Computed values

Calculations on the (110) facet of MgZnRhO₄ (Imma) (terminated by half a layer of Zn over MgRhO₄) with DFT-r2SCAN yield a work function φ of 5.0 eV.